DFT results

low-density amorphous InGaZnO₄ (4.75 g/cm³), O atom (bonded to 1 In and 2 Ga; 2.84 Å from the defect) at interstitial H (charge -1; as H on metal; nearest metals Zn at 1.7 Å, In at 1.8 Å, Zn at 2.9 Å, In at 3.2 Å and Ga at 3.3 Å) by r²SCAN (remark: not checked against measurements; a learned potential made the glass; usually not the lowest form at this charge; without the cell's charged background, about 0.2 eV higher per unit of positive charge; with the core hole its sign may differ) -> initial-state O 1s core-level binding energy shift relative to the O average in the defect-free film 0.29 eV, initial-state ΔBE(O 1s) vs. the same atom without the defect 0.12 eV